Calculated properties

Q: What does revPBE give for zinc blende AlAs (space group F-43m, No. 216) (under an applied pressure of 1.5 GPa)?
A: The harmonic mean of the directional hole effective masses is 0.248 m₀.

Q: What does r2SCAN+rVV10 give for wurtzite CdSe (space group P63mc) (-2% biaxial strain in the (0001) plane)?
A: The harmonic mean of the directional hole effective masses is 0.258 m₀.
Experimentally, unstrained CdSe (P63mc) has a hole mass of 0.6 m_e.